Within DFT (r2SCAN), ordered CdSe0.4Te0.6 in I-4m2 (remark: without LO-TO splitting) is found to have a highest phonon wavenumber at q = 0 (without LO–TO splitting) of 179 1/cm. BiGaWO6 in P312 was studied in r2SCAN+D3(BJ), where its hole effective mass (harmonic mean over directions) equals 0.570 m_0. Within hybrid DFT (HSE06), LuPdP in Amm2 is found to have an electronic DOS in a window of about ±0.4 eV centered on the Fermi energy of 0.269 states/eV per atom. Within DFT (r2SCAN), CaZnSn in P4/nmm is found to have an E_f of -0.5 eV per atom. Li4Sr3SnGeN6 in Cm was studied in DFT (PBEsol), where its Debye temperature ΘD from the average sound velocity equals 445.2 K. Within r2SCAN+D3(BJ), LaAuSe2 in C2/m ((001) in-plane biaxial strain of -3%) is found to have a strain energy of 9.537 meV atom⁻¹ and a mean biaxial stress (tension positive) of -1.754 GPa. LaScS3 in Cmcm was studied in DFT (r2SCAN), where its calculated energy gap equals 0.8 eV. Within HSE03, TiHf2CN2 in I4mm (keeping the TiNb2CN2 lattice) is found to have a calculated energy gap of 0.0 eV.